DFT-r2SCAN gives C (Fd-3m) (in shear on (111) along [1-10], other stresses relaxed) a length of the most stretched C–C bond at 17.5% shear strain of 1.579 Å, a length of the most stretched C–C bond at 21% shear strain of 1.596 Å, a length of the most stretched C–C bond at 24.5% shear strain of 1.619 Å, a length of the most stretched C–C bond at 28% shear strain of 1.648 Å, a length of the most stretched C–C bond at 29% shear strain of 1.672 Å and a length of the most stretched C–C bond at 29.8% shear strain of 1.688 Å.